DFT results

Formula, Space group, Functional, Average Bader volume per Cs atom [Å^3], Average Bader volume per Rb atom [Å^3], Average Bader volume per K atom [Å^3], Average Bader volume per Bi atom [Å^3]
CsRb₃K₂Bi₂, "P3m1, #156", r2SCAN+rVV10, 46.9, 36.6, 28.6, 84.1